Compound & Space group & Theory & Result \\
\hline
rhombohedral CdCs$_2$O$_6$Se$_2$ & R-3m & r2SCAN with independent particles and HSE06's gap & high-frequency dielectric constant ε$_∞$ in the independent-particle approximation 3.23; Abbe number 40.4; spread of the absorption onset energy E$_{onset}$ between polarisations 0.19 eV; theoretical maximum solar cell efficiency for a film 500 nm thick 0.0 %; optical absorption coefficient α at 589 nm 0.00 per μm \\
monoclinic BaCuNaO$_3$ & P2/m & r2SCAN+rVV10 with independent particles and HSE06's gap & high-frequency dielectric constant ε$_∞$ in the independent-particle approximation 4.24; spread of the absorption onset energy E$_{onset}$ between polarisations 0.28 eV; theoretical maximum solar cell efficiency for a film 500 nm thick 10.7 %; optical absorption coefficient α at 589 nm 0.00 per μm \\